When hafnium replacing silicon adjacent to hafnium replacing silicon in β-Si3N4 (charge -1, spin 1/2, about C1 symmetry, nucleus: Si with 4 N at 1.66 to 1.74 Å, 3.06 Å from the atom with the most spin) is calculated with DD-PBE0 on HSE06 geometries (remark: the isotropic part lacks core polarization), the isotropic ²⁹Si hyperfine coupling a is -45.1 MHz and the axial ²⁹Si hyperfine coupling b (A∥ = a + 2b) is -2.33 MHz. When Mg(OH)(CH3C(NCH3)2) + e⁻ → Mg(OH)⁺ + CH3C(NCH3)2 + 2 e⁻, gas phase (Me-amd: N,N'-dimethylacetamidinato) is calculated with B2GP-PLYP-D3(BJ)//ωB97X-D3(BJ) (remark: not checked against measurements), the thermochemical threshold energy at 0 K is 11.89 eV. When aluminum replacing yttrium adjacent to calcium replacing yttrium in cubic Y2O3 (Ia-3) (charge 0, spin 1/2, on the Y site with 6 O at a mean 2.28 Å and the Y site with 6 O at a mean 2.28 Å, about C1 symmetry, nucleus: Y with 6 O at 2.24 to 2.35 Å, 5.0 Å from the atom with the most spin) is calculated with DFT-HSE06 (remark: a lower, rearranged state exists; the isotropic part lacks core polarization), the isotropic ⁸⁹Y hyperfine coupling a is -0.52 MHz and the axial ⁸⁹Y hyperfine coupling b (A∥ = a + 2b) is -0.41 MHz. We ran rev-vdW-DF2 on an ordered monolayer of the alkyne C12H5F17 (R-C≡CH → RCC* + ½ H2, R = 1H,1H,2H,2H-perfluorodecyl) on pristine Co(0001) (3.17 molecules/nm², 1 per cell) (remark: this kind of calculation missed its lab check; such changes were mostly too negative) and found that its change in work function on coating is 0.10 eV. We ran DFT-HSE06 on a phosphorus self-interstitial in zinc-blende InP (F-43m) (M_tot = 0 μ_B at q = +3, M_tot = 1 μ_B at q = +2) (remark: one charge is never the lowest (negative U)) and found that its mass-weighted displacement ΔQ between the charge states (+3/+2) is 5.31 amu^½ Å and its largest displacement of an atom between the charge states (+3/+2) is 0.60 Å. When O migration toward the surface in the Ru/Si-terminated CsCl-type RuSi(110) slab (7 O* per cell, areal density 9.6 nm⁻², weakest-binding O emerging from its minimum-energy site ≤ 2.15 Å deep to its minimum-energy surface site, other O* staying adsorbed) is calculated with BEEF-vdW on rescaled rev-vdW-DF2 geometries (remark: not checked against measurements; the layer reconstructs the surface, and other reconstructions may be lower; a whole plane shifted sideways, so it may depend on the slab's size; metastable, as a structure with another adatom moved lies lower; the saddle leads to a state with another adatom moved; not the effective barrier, as the route passes a lower minimum that would trap the atom), the energy of the saddle point relative to the starting site (without zero-point energy) is 0.11 eV. We ran r2SCAN+rVV10 on the band of the Si-O stretch of O bonded to Ga and Si (one mode per cell) at the reacting site after the step O-SiMe3* + GaMe3 → O-GaMe2* + SiMe4 (earlier: SiMe3(NMe2) binds at O-H and loses NMe2 as HNMe2) on α-cristobalite SiO2(101) with 4.9 single silanols per nm² (1.6 nm² cell) (remark: such values missed their lab check in r2SCAN+rVV10; the product may have lower forms) and found that its harmonic wavenumber is 1026 cm-1 and its harmonic wavenumber with D in place of H is 1026 cm-1. When beryllium replacing gallium adjacent to indium replacing gallium in beta-Ga2O3 (C2/m) (charge 0, spin 1/2, on the Ga site with 4 O at a mean 1.84 Å and the Ga site with 6 O at a mean 2.00 Å, about C1 symmetry, nucleus: O with 3 Ga at 1.83 to 1.95 Å, 2.96 Å from the atom with the most spin) is calculated with r2SCAN on HSE06 geometries (remark: in a test radical the isotropic part was over 25% off the all-electron value), the isotropic ¹⁷O hyperfine coupling a is -5.03 MHz and the axial ¹⁷O hyperfine coupling b (A∥ = a + 2b) is -4.95 MHz.